DFT results

## polar orthorhombic (Pca21) ZrO2 with Y on 12.5% of the cation sites and compensating vacancies on 3.12% of the O sites, (001) film at -2% biaxial strain, one quasi-random Zr28Y4O62 cell, single domain, axis 1 the long one and 3 along the polarization as counted from fluorite
r²SCAN results
remark: not checked against measurements; a more distorted form of the stress-free polar phase is lower; linear only in small strains
e31: 1.54 C/m²
e32: -1.56 C/m²
e15: 0.23 C/m²
e24: 1.01 C/m²